First-principles data

Within PBEsol, Al₂GaInP₄ [Cm, #8] (-3% (001) biaxial strain) is found to have a lowest optical phonon at the zone centre (negative if imaginary) of 56.63 cm⁻¹, a mean electronic relative permittivity of 9.455 and a long-wavelength refractive index (mean over directions) of 3.075.
Within r²SCAN, KCaBr3 [Cmcm] (-1.5% biaxial strain in the (001) plane) is found to have a lowest optical phonon at the zone centre (negative if imaginary) of 42.51 cm⁻¹.
Rb3K3TeS2Se3 [R3] (+1.5% uniaxial strain along [1-100]) was studied in r²SCAN, where its lowest optical phonon at the zone centre (negative if imaginary) equals 42.30 cm⁻¹.
Zn₃CdSe₃Te [P3m1, #156] was studied in PET-OMat-S (machine-learned potential), where its lowest optical phonon at the zone centre (negative if imaginary) equals 28.93 cm⁻¹.
Within HSE06, NiFeHfSi₂ [I4̄m2, #119] is found to have a lowest optical phonon at the zone centre (negative if imaginary) of 135.0 cm⁻¹.
In₂Al₅As₄Bi₃ [R3m, #160] was studied in PBEsol, where its lowest optical phonon at the zone centre (negative if imaginary) equals 16.36 cm⁻¹.
Within HSE06, Ag₃PO₄ [P3̄m1, #164] (under uniaxial strain of +1% in the [112̄0] direction) is found to have a lowest optical phonon at the zone centre (negative if imaginary) of 24.69 cm⁻¹.
Within PBEsol, RbGeAs [P3m1, #156] is found to have a lowest optical phonon at the zone centre (negative if imaginary) of 72.36 cm⁻¹.
Ti₂ZrTe₆ [P3̄1m, #162] was studied in HSE06+D3(BJ), where its lowest optical phonon at the zone centre (negative if imaginary) equals 82.84 cm⁻¹.
In₂Sb₂S₃Se₃ [R3m, #160] (-1% (0001) biaxial strain) was studied in PET-OMat-S+D3(BJ) (machine-learned potential), where its lowest optical phonon at the zone centre (negative if imaginary) equals 23.09 cm⁻¹.
Within PET-OMat-S (machine-learned potential), W6RuCo [Pm-3] is found to have a lowest optical phonon at the zone centre (negative if imaginary) of 85.05 cm⁻¹.
Within HSE06, Al₄NbLa [F4̄3m, #216] is found to have a lowest optical phonon at the zone centre (negative if imaginary) of 89.03 cm⁻¹.
Within HISS, Pd7Ni [Fm-3m] is found to have a lowest optical phonon at the zone centre (negative if imaginary) of 79.26 cm⁻¹.
Zn3Se2Te [Imm2] was studied in PET-MAD-S 1.6 (machine-learned potential), where its lowest optical phonon at the zone centre (negative if imaginary) equals 64.21 cm⁻¹, its mean lattice thermal conductivity at 300 K equals 13.74 W/(m K) and its mean lattice thermal conductivity at 300 K with a single isotope of each element equals 14.41 W/(m K).
Within PET-OMAD-S (machine-learned potential), TiCu2Al [Fm-3m] (+1% biaxial strain in the (110) plane) is found to have a lowest optical phonon at the zone centre (negative if imaginary) of 122.7 cm⁻¹.
Within PBEsol, Sc2TiN3 [Immm] is found to have a lowest optical phonon at the zone centre (negative if imaginary) of 231.7 cm⁻¹.